With LAK on r2SCAN geometries, we obtain for an In atom (bonded to 5 O; 2.98 Å from the defect) at an O vacancy holding two H (charge +2; as one H on metal and a hydroxyl; the missing O was bonded to 2 In and 1 Zn; nearest metals Zn at 1.8 Å, In at 2.2 Å, In at 2.5 Å, In at 3.4 Å and In at 3.4 Å) in amorphous oxide of In and Zn in the atomic ratio 5:1 (remark: such values missed their lab check, which had only other elements; a learned potential made the glass) a ¹¹⁵In NMR quadrupolar coupling parameter C_Q of 203 MHz.

Calculations on the reaction Zr* + 4 F* + 2 CH3CN(g) → ZrF4(CH3CN)2(g) at the added Zr atom (originally bonded to 6 F) on β-ZrF4(100) carrying one extra ZrF4 formula unit (periodic surface cell, 1.54 nm² in area) with rev-vdW-DF2//r2SCAN+rVV10 (remark: not checked against measurements) yield an overall reaction energy, normalized per atom removed of 0.22 eV.

Calculations on subsurface interstitial O under the Cu(100) surface (the most weakly bound atom of an adsorbed layer of 5.1 O atoms/nm² (3 per cell), with the others left on the surface, most stable site 2.15 to 4.3 Å deep) with rev-vdW-DF2 yield a z(O) − z(top atoms of clean surface) of -3.42 Å, a distance between O and the closest Cu atom of 1.97 Å, a d(O–O) to the nearest other atom of the adlayer of 5.12 Å and a Bader charge of the oxygen atom of -1.08 e.

Calculations on a technetium atom occupying an aluminum lattice site in sapphire (Al2O3) (total spin moment of 2 μB in the 0 charge state and 1 μB in the -1 charge state) with HISS (remark: such values missed their lab check) yield a 0 K emission peak width (FWHM) for capture of a CBM electron by the 0 charge state of 0.74 eV and a full width at half maximum of the emission band at 0 K for hole capture at charge -1 of 0.74 eV.